Sc5Ag4Cd in P4/mmm; DFT (PBEsol); GH 34.75 GPa; Hill Young's modulus EH 92.11 GPa; C11 117.5 GPa; C12 72.17 GPa; C13 76.31 GPa; C33 106.2 GPa
tetragonal AuGa2NiZn4 in P4/mmm, tetragonal; DFT-LDA (remark: doubtful: it includes the strain energy of another functional's geometry); ΔEf 0.0 eV per atom
TiPt2Se5Te in Cm; HSE06 hybrid DFT; calculated band gap Eg 0.6 eV
monoclinic Hf3N7Ta4 in C2/m, monoclinic; r2SCAN meta-GGA; ΔEf -1.4 eV per atom
orthorhombic BiO4Sc in Cmmm, orthorhombic, (010)-plane biaxial strain: -0.5%; HSE06 hybrid DFT; d_max from O to its first coordination shell 2.145 Å; relative change in the (010) interplanar spacing 0.219 %
cubic Ba2CoO6U in Fm-3m, cubic; PBEsol+SOC; total magnetic moment per atom 0.3 Bohr magnetons per atom
cubic IrMgRuTa in F-43m, cubic; HSE06 hybrid DFT; calculated band gap Eg 0.4 eV
tetragonal InMg5Ni in P4/mmm, tetragonal; rSCAN; density of states N(E) averaged over approximately EF ± 0.2 eV 0.377 states/eV per atom
tetragonal OPrS2Sc in P4/nmm, tetragonal; MACE-MPA-0 (machine-learned potential); wavenumber of the lowest-lying optical phonon at the Brillouin zone centre (negative if imaginary) 51.22 cm^-1
orthorhombic Fe2Ni3Pd3 in Pmmm, orthorhombic; PBEsol+SOC; total magnetic moment per atom 1.1 Bohr magnetons per atom
trigonal Al2InN4Sc in P3m1, trigonal, -1% [0001] uniaxial strain; PBE0; calculated band gap Eg 3.6 eV
rhombohedral Ag3As2CsRb2 in R-3m, rhombohedral; PET-MAD-S 1.6 (machine-learned potential); ΔEf -0.4 eV per atom
MgZnSiAl2 in I4mm, +2% uniaxial strain along [110]; vdW-DF2; density of states N(E) averaged over approximately EF ± 0.2 eV 0.315 states/eV per atom
monoclinic S4TiZr in P2/m, monoclinic, (100)-plane biaxial strain: -1.5%; M08-SO; calculated band gap Eg 3.2 eV
hexagonal HfN in P-62m, hexagonal, (0001)-plane biaxial strain: -1.5%; r2SCAN meta-GGA; relative change in the (0001) interplanar spacing 0.735 %
rhombohedral Br2Cl2CsY in R3m, rhombohedral; DFT-LDA (remark: doubtful: it includes the strain energy of another functional's geometry); ΔEf -2.2 eV per atom
trigonal Cl6Li2Ti in P-31m, trigonal, lattice parameters set to Li2TiBr6 values; r²SCAN+rVV10; calculated band gap Eg 2.6 eV
ZrGeO4 in I41/a, -1.5% biaxial strain in the (001) plane, other dimensions held; TM; conduction-band effective mass 1.08 m₀
Al4Si2SeS in I-42m; DFT (PBEsol); calculated band gap Eg 0.4 eV
orthorhombic MnSn6 in Cmcm, orthorhombic, P = 4 GPa; SCAN+rVV10; calculated band gap Eg 0.0 eV
rhombohedral GaLuO3 in R3m, rhombohedral; DFT-LDA; calculated Eg (direct) 1.515 eV
monoclinic Al2BCu4InS8 in C2, monoclinic, (001)-plane biaxial strain: -1%; DD-r²SCANH; calculated Eg (direct) 2.723 eV
orthorhombic BNiTa in Cmcm, orthorhombic; r2SCAN meta-GGA; average volume per atom 11 Å³/atom
monoclinic Ca2NSbZn in P2_1/m, monoclinic, +1% biaxial strain in (100), no Poisson relaxation; r2SCAN meta-GGA; E_strain 1.700 meV/atom; mean biaxial stress (tension positive) 1.291 GPa